Computed values

Formula	Case	Method	Isotropic ¹³C hyperfine coupling a [MHz]	Axial ¹³C hyperfine coupling b (A∥ = a + 2b) [MHz]	Net spin on the atom (in its Voronoi cell) [electrons]
4H-CSi	carbon on the silicon site complexed with a silicon vacancy (C_{Si}–V_{Si}), 4H polytype, charge -2, spin 1, on the hexagonal site of Si and the quasi-cubic site of Si, about C1 symmetry, nucleus: C with 1 C at 1.57 Å and 2 Si at 1.89 Å, with the most spin	DD-PBE0 on HSE06 geometries	56.0	31.5	0.695